Crystal  Symmetry  System  Functional  Remark  Result
C2/m β-Ga2O3 with 8.33% La-for-Ga substitution (3.2×10²¹ dopants per cm³)  -  dopants: neutral and periodic, site neighbors: 6 O, lattice: undoped r2SCAN, SOC: off  HSE06 on r²SCAN geometries  not checked against measurements  shift on doping of the lowest level into which the valence band edge splits -0.063 eV; spectral weight of the lowest level into which the valence band edge splits 63 %; shift on doping of the second-lowest level into which the valence band edge splits 0.030 eV; spectral weight of the second-lowest level into which the valence band edge splits 10 %
monoclinic ZrO2  P21/c  Os on Zr's site, net spin 2 μB at charge +2 and 3 μB at charge +1  DD-r²SCAN  a lower electronic state was found; such values missed their lab check  emission width at 0 K (electron capture at charge +2) 0.58 eV
isolated Ca atom on a suspended pristine 1H-MoTe2 monolayer  -  -  RPBE on r²SCAN+rVV10 geometries  not checked against measurements; assumes that the spin changes freely  barrier to pass through the sheet from where it lands 2.07 eV
IrGe4  #152  relaxed using the r2SCAN functional  HSE06 + Boltzmann transport with a constant mean free path  the same calculation in r2SCAN missed its lab check; so anisotropic that a polycrystal's value can lie far from the mean  apparent carrier density from the size of the mean Hall coefficient at 295 K 0.313 ×10²² cm⁻³
InGaZnO4  #10  N(O)–Si(Ga), cations ordered, energetically most favourable configuration at each charge  HSE06  the supercell may bias an open shell's anisotropy; not checked against measurements  transition level above the valence band top at a hydrostatic volume change of -1.5% (+1/0) 1.497 eV; transition level above the valence band top at a hydrostatic volume change of +1.5% (+1/0) 1.582 eV; transition level above the valence band top at -2% biaxial strain in the (001) plane (+1/0) 1.634 eV; transition level above the valence band top at +2% biaxial strain in the (001) plane (+1/0) 1.422 eV; transition level above the valence band top at -1% strain under uniaxial stress along [100] (+1/0) 1.556 eV; transition level above the valence band top at +1% strain under uniaxial stress along [100] (+1/0) 1.517 eV
formation of Pt(SiH3)2(CH3)2 from Pt(CH3)2 and Si2H6 by gas-phase oxidative addition  -  -  PBE0-D3(BJ)//ωB97X-D3(BJ)  the same calculation in ωB97M-V missed its lab check on transition metals' reaction enthalpies; a species has a lower, rearranged form  reaction enthalpy at 298 K -158.6 kJ/mol
wurtzite GaN doped with 16.7% Lu on the cation sites  -  (0001) film, biaxial strain ε = 0%, one quasi-random cation arrangement in a Ga40Lu8N48 cell  r²SCAN+rVV10  this method missed its lab check  optical permittivity perpendicular to c 5.64; optical permittivity along c 5.78
amorphous 2:1:1 indium-gallium-zinc oxide  -  In atom (with a share of the trapped electrons; neighbours O at 2.06, 2.08 and 2.18 Å; nearest metal In at 2.81 Å; 1.26 Å from the defect) at an O vacancy (charge 0; the missing O was bonded to 2 In and 2 Zn; nearest metals In at 1.3 Å, In at 1.8 Å, Zn at 2.3 Å, Zn at 2.7 Å and Ga at 3.5 Å)  r2SCAN  not checked against measurements; a learned potential made the glass; includes a lasting rearrangement of the glass; with the core hole its sign may differ  initial-state In 1s binding-energy shift (relative to its element's mean in the defect-free film) 0.27 eV; initial-state In 1s binding-energy shift (relative to the same atom without the defect) 0.37 eV
amorphous In-Ga-Zn oxide (In:Ga:Zn = 2:2:1)  -  O atom (bonded to 2 In, 1 Ga and 1 Zn; 2.62 Å from the defect) at interstitial H (charge -1; as H on metal; nearest metals Zn at 1.8 Å, In at 1.8 Å, Ga at 2.5 Å, Ga at 3.1 Å and In at 3.2 Å)  HSE06 on r²SCAN geometries  such values missed their lab check; a learned potential made the glass; usually not the lowest form at this charge; the sign means little, as η is near 1  quadrupole coupling C_Q of ¹⁷O 2.79 MHz
rutile (TiO2)  -  point defect Ag(Ti), Δμi = 0 for all elements, relative to the elemental phases  HSE06  a hybrid suits this metal reservoir poorly; not checked against measurements  formation energy with Fermi level at valence band top (charge -3) 16.05 eV
gaseous ReO(OH)  -  name: hydroxooxorhenium  ωB97M-V without VV10//ωB97X-D3(BJ)  -  dipole moment 2.87 D
amorphous In-Ga-Zn oxide (In:Ga:Zn = 1:1:2)  -  O atom (bonded to 2 In and 2 Zn; 3.53 Å from the defect) at an O vacancy holding two H (charge +2; as one H on metal and a hydroxyl; the missing O was bonded to 1 In and 3 Zn; nearest metals Zn at 2.0 Å, Zn at 2.0 Å, In at 2.1 Å, Zn at 2.4 Å and Zn at 3.6 Å)  HSE06 on r²SCAN geometries  such values missed their lab check; a learned potential made the glass  quadrupole coupling C_Q of ¹⁷O -2.78 MHz
initially bare Ge(100), with buckled dimers (p(2×2)), after adsorbing 1.6 F per nm²  -  reaction HF(g) → F(surface) + 1/2 H2(g), 1.28 nm² cell  rev-vdW-DF2//r²SCAN+rVV10  r2SCAN+rVV10 missed its lab check on metals  mean reaction energy (from zero up to this coverage) -0.83 eV
ZrN  #225  point defect F(i), energetically preferred site, F with 4 Zr and 4 N neighbors, referenced to F2 gas  PBEsol on rescaled r²SCAN geometries  not checked against measurements  solution energy (without zero-point energy) 0.27 eV; solution energy (with zero-point energy from r2SCAN) 0.34 eV
amorphous indium zinc oxide with an atomic In:Zn ratio of 1:1  -  Zn atom (bonded to 4 O; 3.01 Å from the defect) at interstitial H (charge +1; as a hydroxyl; nearest metals Zn at 2.5 Å, Zn at 2.6 Å, Zn at 2.6 Å, Zn at 2.7 Å and Zn at 2.7 Å)  r2SCAN  such values missed their lab check; a learned potential made the glass; the structure isn't a minimum in HSE06; includes a lasting rearrangement of the glass  quadrupole coupling C_Q of ⁶⁷Zn 10.8 MHz; field-gradient asymmetry η 0.87
amorphous HfO2 with 6.7 OH per nm²  -  reaction Hf(NMe2)4 → HfC8H24N4(H)* (in which the surface's O-H bond parts, with what it took from the surface in brackets; Hf(NMe2)4 = tetrakis(dimethylamido)hafnium) at a full inhibitor layer of trimethoxy(phenyl)silane (bound by SiPh(OMe)3 + H* → SiC8H11O2* + CH4O; 2.5 per nm²), less one molecule per cell,, 1.19 nm² cell, gas at 10 Pa  transition-state theory on optB88-vdW//r²SCAN+rVV10  not checked against measurements; one patch of a glass that a learned potential made; the reference layer relaxed to a lower form; with estimated vibrations  log10 of the rate constant of the reaction from the adsorbed state in s⁻¹ (250 °C) 5.4
amorphous gallium zinc oxide with an atomic Ga:Zn ratio of 1:5  -  O atom (bonded to 4 Zn at 1.91 to 2.10 Å), pristine, quenched model 1  HSE06 on r²SCAN geometries  such values missed their lab check; a learned potential made the glass  quadrupole coupling C_Q of ¹⁷O 2.87 MHz
clean Si(001)-2×1, strained by −1.5% in its plane  -  reaction Pb (adatom) + Si (top layer) → Pb (top layer) + Si (adatom) (an adatom's exchange into the top layer), 2.29 nm² cell  transition-state theory on r²SCAN+rVV10  not checked against measurements; a higher saddle may lie on the way; a structure isn't fully relaxed  log10 of the rate constant of crossing the barrier in s⁻¹ (400 °C) 2.8; log10 of the rate constant of crossing the barrier in s⁻¹ (600 °C) 5.1; log10 of the rate constant of crossing the barrier in s⁻¹ (800 °C) 6.6; log10 of the rate constant of crossing the barrier in s⁻¹ (1000 °C) 7.6
attack of OH⁻ on Si(OH)3-CH2SiH3 (a cluster representing SiC or SiCO) with Si–C cleavage in water  -  plus 6 explicit H2O, etchant conc. 1 M, proceeding associatively  LC-ωPBE-D3(BJ)/SMD//B3LYP-D4  this method missed its lab check; the change with temperature is unreliable; B3LYP-D4 and ωB97M-V disagree, so the saddle may be misplaced  log10 of the Eyring rate per bond in s⁻¹ (80 °C, 1 mol/L of etchant) -5.7
TiC  Fm-3m  Ag on Ti's site  r2SCAN  not checked against measurements  solution energy (against bulk Ag and bulk Ti) 7.75 eV
amorphous gallium zinc oxide with an atomic Ga:Zn ratio of 5:1  -  Zn atom (bonded to 3 O; to 4 O without the defect; 3.30 Å from the defect) at interstitial H (charge -1; as H on metal; nearest metals Ga at 1.5 Å, Ga at 1.8 Å, Ga at 3.0 Å, Ga at 3.1 Å and Ga at 3.2 Å)  LAK on r²SCAN geometries  such values missed their lab check; a learned potential made the glass; usually not the lowest form at this charge  quadrupole coupling C_Q of ⁶⁷Zn 44.0 MHz
reaction Ru(EtCp)2* → Ru(cyclo[C(CHCH3)CHCHCHCH])(EtCp)* + H* on Ru(0001) precovered with 3.8 NH per nm²  -  surface cell area 1.59 nm²  rev-vdW-DF2  -  C-H distance in the transition state (breaking bond) 1.44 Å; magnitude of the transition state's imaginary frequency (rigid slab) 858 cm-1; net Bader charge on the adsorbate in the transition state -0.16 e; zero-point correction to the forward barrier -0.15 eV
Ga,F-codoped t-ZrO2 (P42/nmc) with 6.25% Ga on the cation sublattice and 3.12% F on the anion sublattice  -  cell and ions relaxed to zero stress, single Zr30Ga2O62F2 SQS cell  LDA  not checked against measurements  mean optical permittivity 5.43
Ge–H bond oxidation in GeH(GeH3)2-H (germanium cluster model) by aqueous H2O2  -  etchant conc. 1 M, single-step oxidation, 2 added explicit H₂O  ωB97M-V/C-PCM//B3LYP-D4  this method missed its lab check  Gibbs energy of the reactant complex relative to the separated reactants (25 °C) 45.3 kJ/mol; Gibbs energy of the product complex relative to the separated reactants (25 °C) -326.3 kJ/mol
gas-phase dissociation acac → CH3CCHC(O)CH3 + O  -  parent molecule: the neutral radical of the acetylacetonato ligand  ωB97M-V//ωB97X-D3(BJ)  not checked against measurements  bond dissociation energy at 0 K 5.52 eV
α-quartz SiO2(0001) with 9.7 F per nm²  -  surface Si atom (bonded to 4 O; 3.0 Å below the surface's top heavy atom; one of 7 alike)  HSE06 ΔSCF on r²SCAN+rVV10 geometries  its lab check passed, but had no case like this  core-level Si 2p3/2 binding energy (from the vacuum level, calibrated to one measured line) 109.88 eV; core-level Si 2p3/2 binding-energy shift (relative to the substrate's own line) 0.12 eV
aniline adsorbed on Si(111), with one CH3 on each top Si atom  -  undissociated, 0.87 molecules/nm²  RPBE-D3//r²SCAN+rVV10  not checked against measurements  adsorption energy (negative if bound) -0.40 eV
near-interface Si dangling bond with three C back-bonds at Al2O3/4H-SiC(0001)  -  0.9 Å deep in 4H-SiC, interface 1, Si-face (0001) 4H-SiC/Al2O3  TASK  one site in one model; the same calculation in HSE06 failed its lab check  transition level above valence band of 4H-SiC (+1/0) 1.33 eV; transition level above valence band of 4H-SiC (0/-1) 2.25 eV
single Hf atom on freestanding monolayer 1H-WS2 with one W and its six coordinating S atoms removed  -  -  HSE06+rVV10 on r²SCAN+rVV10 geometries  the same calculation in r2SCAN+rVV10 missed its lab check; the empty opening is metastable  binding energy (at its deepest site, against the free atom, positive if bound) 9.41 eV; energy relative to the free atom (at the transition state for passing through) -9.20 eV; energy relative to an adatom on the pristine sheet (at its deepest site) -7.42 eV; energy relative to an adatom on the pristine sheet (at the transition state for passing through) -7.21 eV
one Cr atom on free-standing pristine monolayer 1T-PtS2  -  where it lands, in a periodic sheet of 48 atoms  r²SCAN+rVV10  -  highest filled level relative to the vacuum (on the atom's side) -4.92 eV; lowest empty level relative to the vacuum (on the atom's side) -4.29 eV
zinc-blende Ge0.5Si0.5  -  point defect Ca(Si), off-center calcium in the -2 charge state, ordered host model, no scattering by free electrons or holes  HSE06 (partly with r²SCAN force constants) + T-matrix and Boltzmann transport  the same calculation in r2SCAN missed its lab check on dopants that give free carriers; from a small supercell, whose images affect the defect strongly; the real, disordered material conducts heat much less well  threshold defect concentration (lowering the lattice thermal conductivity at 300 K by 10%) 8.9e+17 cm⁻³; threshold defect concentration (lowering the lattice thermal conductivity at 300 K by 50%) 1.9e+19 cm⁻³
gas-phase reaction AlCl2(OiPr) → AlCl2 + OiPr  -  -  a collision-limit estimate on PBE0-D3(BJ)  not checked against measurements  log10 of an upper bound on the high-pressure rate constant in s⁻¹ (200 °C) -30.1; log10 of an upper bound on the high-pressure rate constant in s⁻¹ (300 °C) -21.4; log10 of an upper bound on the high-pressure rate constant in s⁻¹ (400 °C) -15.2